First-principles data

LaAuGa6 (space group P4/mmm), +1.5% biaxial strain in the (001) plane / PBEsol / volume 19.8 Å³ per atom